## oxygen vacancy with 2 incorporated hydrogen atoms near the interface of amorphous SiO2 on amorphous InGaZnO4, 0.7 Å into the amorphous InGaZnO4 from interface 2
TASK results
remark: one site in one model; the same calculation in HSE06 missed its lab check
(+2/0) charge transition level above the a-InGaZnO4 VBM: 2.04 eV

## O vacancy with added N near the amorphous Al2O3/amorphous InGaZnO4 interface, 1.2 Å into the amorphous Al2O3 from interface 1
TASK results
remark: one site in one model; the glass itself may hold the carrier; includes a wider rearrangement of the stack; an unsure charge correction; the same calculation in HSE06 missed its lab check
(+4/+2) charge transition level above the a-InGaZnO4 VBM: 0.27 eV

## interstitial H near the interface of amorphous HfO2 on amorphous InGaZnO4, 5.4 Å into the amorphous InGaZnO4 from interface 2, bonded to 1 O at charge +1, bonded to 1 O at charge -1
TASK results
remark: one site in one model; a metastable level in HSE06; the H stays a proton, with its electrons on the stack's own atoms; the same calculation in HSE06 missed its lab check
(0/-1) charge transition level above the a-InGaZnO4 VBM: 1.40 eV